Computed values

the formation of IrH(SiH3)Cl(CO)3 from IrCl(CO)3 and SiH4 by gas-phase oxidative addition was studied in PBE0-D3(BJ)//ωB97X-D3(BJ) (remark: the same calculation in ωB97M-V missed its lab check on activation energies), where its activation enthalpy at 298 K relative to the separated reactants on the singlet surface equals 5.9 kJ/mol.
Within ωB97M(2)//PBE0-D3(BJ), the gas-phase reaction GaMe2(OiPr) + H2O → GaMe2(OH) + iPrOH (remark: not checked against measurements; the saddle lies below the separated products; the reactants first form a complex; the barrier from the reactants' complex may be much higher) is found to have a one-step barrier height in enthalpy at 298 K with respect to the free reactants of -36.3 kJ/mol.
the gas-phase reaction SiF4 + H2O → SiF3(OH) + HF was studied in CCSD(T)//PBE0-D3(BJ) (remark: not checked against measurements; the barrier from the reactants' complex may be much higher), where its one-step barrier height in enthalpy at 298 K with respect to the free reactants equals 107.0 kJ/mol.
the gas-phase reaction Al(EtCp) → Al(CH3) + cyclo[C(CH2)CHCHCHCH] was studied in RPBE//PBE0-D3(BJ) (remark: the same calculation in ωB97M-V missed its lab check on main-group barriers), where its enthalpy barrier at 298 K for one step equals 222.9 kJ/mol.
the reaction TaF5(g) + Si2Cl6(g) → Ta(SiCl3)F4(g) + SiCl3F(g) was studied in PW6B95-D3(BJ)//ωB97X-D3(BJ) (remark: not checked against measurements), where its activation enthalpy at 298 K relative to the separated reactants on the singlet surface equals 106.8 kJ/mol.
Within ωB97M-V//PBE0-D3(BJ), the gas-phase reaction SiBr4 + NH3 → SiBr3(NH2) + HBr (remark: not checked against measurements; the barrier from the reactants' complex may be much higher) is found to have a one-step barrier height in enthalpy at 298 K with respect to the free reactants of 56.6 kJ/mol, a single-step Gibbs energy of the transition state relative to separated reactants at 298 K and 1 bar of 99 kJ/mol, a single-step Gibbs energy of the transition state relative to separated reactants at 500 K and 1 bar of 128 kJ/mol and a single-step Gibbs energy of the transition state relative to separated reactants at 700 K and 1 bar of 158 kJ/mol.
the gas-phase reaction Ru(C2H5)Cp(CO)2 + Si(OH)4 → Ru(OSi(OH)3)(C2H5)(CO)2 + CpH (second reactant: a molecular model of a silanol, in a model with no Si-H; surface modeled: silica) was studied in PW6B95-D3(BJ)//ωB97X-D3(BJ) (remark: not checked against measurements; the saddle lies below the separated products; another of the model's groups binds in the highest saddle, which may lie too low; part of the path wasn't followed, so the barrier may be higher), where its activation enthalpy at 298 K relative to the separated reactants on the singlet surface equals 117.0 kJ/mol.
Within r2SCAN-D4//PBE0-D3(BJ), the gas-phase reaction MoO2Br2 + H2 → MoO2HBr + HBr (remark: not checked against measurements) is found to have a one-step barrier height in enthalpy at 298 K with respect to the free reactants of 146.3 kJ/mol.
the gas-phase protolysis GeCl4 + HI → GeCl3I + HCl was studied in PW6B95-D3(BJ)//ωB97X-D3(BJ) (remark: the same calculation in ωB97M-V missed its lab check on activation energies), where its activation enthalpy at 298 K relative to the separated reactants on the singlet surface equals 129.0 kJ/mol.
Within r2SCAN-D4//ωB97X-D3(BJ), the gas-phase reaction CH3C(O)OH + Si(NH2)(OSiH3)3 → NH3 + Si(OSiH3)3(OC(O)(CH3)) (second reactant: a molecular model of an amino group on oxide; surface modeled: silicon oxynitride) (remark: not checked against measurements) is found to have an activation enthalpy at 298 K relative to the separated reactants on the singlet surface of -26.3 kJ/mol.
the gas-phase ligand exchange MoH2Cp2 + SiH2I2 → MoHCp2I + SiH3I was studied in ωB97M-V//ωB97X-D3(BJ) (remark: not checked against measurements; part of the path wasn't followed, so the barrier may be higher), where its activation enthalpy at 298 K relative to the separated reactants on the singlet surface equals 91.7 kJ/mol.
the gas-phase reaction TaHF4 → TaF3 + HF was studied in ωB97M-V//PBE0-D3(BJ) (remark: not checked against measurements; the saddle lies below the separated products), where its one-step enthalpic barrier at 298 K equals 265.1 kJ/mol, its Gibbs free energy of activation at 298 K and 1 bar (one step) equals 263 kJ/mol, its Gibbs free energy of activation at 500 K and 1 bar (one step) equals 261 kJ/mol and its Gibbs free energy of activation at 700 K and 1 bar (one step) equals 260 kJ/mol.